First-principles data

According to PET-OMat-S (machine-learned potential), Fe2PdNiB2 (space group Cm, #8) has a mean atomic volume of 10 Å³/atom.